optB88-vdW//rev-vdW-DF2 gives the surface dissociation step AlCl₂I* + * → AlClI* + Cl* on Al/Ir-terminated IrAl(110) (remark: this method puts whole depositions too far uphill) a reaction energy E_rxn, non-interacting separate adsorbates of 0.37 eV.
transition-state theory on r2SCAN+rVV10 gives the reaction AlH3(NMe3) → AlH3* + NMe3* (AlH3(NMe3) = trihydrido(trimethylamine)aluminium) on clean Cu(111) surface (0.88 nm² surface unit cell, gas-phase pressure of 10 Pa) (remark: this method missed its lab check on sticking probabilities; the product can fall back, so it assumes a further step that takes 1 s; the saddle may be that of another motion; with estimated vibrations) a log10(r_net / s⁻¹) per site at 150 °C, competing reactions neglected of -2.4, a log10(r_net / s⁻¹) per site at 250 °C, competing reactions neglected of -2.0, a log10(r_net / s⁻¹) per site at 350 °C, competing reactions neglected of -1.7 and a log10(r_net / s⁻¹) per site at 450 °C, competing reactions neglected of -1.7.